At the r2SCAN level, N on O's site next to a vacancy of La in hexagonal La2O3 (P-3m1) (charge +4, at a 4-fold site of O, C1 symmetry) shows a mean distance from N to 3 O neighbours (for the defect's N) of 1.254 Å and a net spin moment of 0 μB.